DFT results

| formula | system | functional | remark | result |
|---|---|---|---|---|
| non-crystalline Al2O3 carrying 7.2 OH per nm² of surface | N atom (bonded to 2 C and Mo) of intact adsorbed Mo(NtBu)2(NMe2)2, θ = 0.45 nm⁻² | HSE06 ΔSCF on r2SCAN+rVV10 geometries | its lab check passed, but had no case like this; one small patch, and a learned potential made the glass; the surface is metastable, as it has a lower form; at best metastable, as a reacted form is lower; a bond of the surface opens | N 1s binding energy (referenced to the vacuum level of the adsorbate-free surface, calibrated to one measured line) 403.69 eV |
| missing oxygen atom near the interface of o-HfO2(100) on a-SiO2 | interface 1, 5.8 Å deep in orthorhombic HfO2, Hf coordination 3 | HSE06 | one site in one model; this method missed its lab check | frozen-geometry -1 → -2 transition level above the valence-band top of orthorhombic HfO2 6.11 eV; E_rel (q: -1 → -2, after the vertical transition) 0.78 eV; frozen-geometry -2 → -1 transition level above the valence-band top of orthorhombic HfO2 4.47 eV; E_rel (q: -2 → -1, after the vertical transition) 0.86 eV; mass-weighted displacement ΔQ between charge states -1 and -2 3.1 amu^½ Å |
| amorphous In-Ga-Zn oxide (In:Ga:Zn = 10:1:1) | O atom (bonded to 3 In; 3.32 Å from the defect) at an O vacancy (charge +2; the missing O was bonded to 2 In and 1 Zn; nearest metals Zn at 1.9 Å, In at 2.2 Å, In at 2.3 Å, In at 3.2 Å and In at 3.5 Å) | r2SCAN | such values missed their lab check; a learned potential made the glass | ¹⁷O quadrupole coupling constant (C_Q) 2.84 MHz; ηQ 0.68 |
| Ta(NMe2)5 adsorbed on hydroxylated monoclinic HfO2(001), with 7.6 bridging OH per nm² | adsorbed without dissociation, 0.95/nm² | r2SCAN+rVV10 | - | surface preparation energy (distortion to the adsorption geometry) 0.03 eV; molecular deformation energy on adsorption 0.13 eV; interaction energy (E_int) of the distorted fragments, adsorbate and surface -1.33 eV; dispersion component of the adsorption energy from the nonlocal correlation functional -0.93 eV |